Simulation summary

| Formula | Space group | System | Method | Remark | Workfunction [eV] |
|---|---|---|---|---|---|
| dibarium silicide (Ba2Si) | Pnma | (001)-oriented surface, 19.9 Å film | optB88-vdW | - | 2.2 |
| Rh5Co | P-3m1 | (10-10)-oriented surface, 6.9 Å film | r²SCAN | doubtful | 4.7 |
| Pt2Zn4AlSi | P-6m2 | (11-20)-oriented surface, 6.3 Å film | HSE06 | - | 4.8 |
| Nb8Ni | I4/mmm | (110) surface, 6.8 Å film | r²SCAN | - | 4.6 |
| La2SbTe3 | P4/nmm | (100)-oriented surface, 11.1 Å film | GGA-PBEsol | - | 4.5 |
| Pd5Sn | C2/m | (100)-oriented surface, 12.4 Å film | r²SCAN | - | 4.6 |
| Ta4Mo | - | slab model of the (100) surface, about 11 Å thick ({210} on the underlying cubic axes), with Zr for the outermost Ta | r²SCAN | - | 3.6 |
| W7Cr6 | R-3m | (10-11)-oriented surface, 12.4 Å film | LDA | - | 4.3 |
| Ni2Al5 | - | slab model of the (001) surface, about 10 Å thick, with Ti for the outermost Al | LDA | - | 3.7 |
| RuRhZnSn | F-43m | (110) surface, 6.5 Å film | GGA-PBEsol | - | 4.7 |
| CaMgYZn | P4mm | (110) surface, 12.6 Å film | GGA-PBEsol | - | 3.2 |
| Mg3Pt7 | - | slab model of the (100) surface, about 14 Å thick ({110} on the underlying cubic axes), with In for the outermost Mg | HSE06 | - | 4.4 |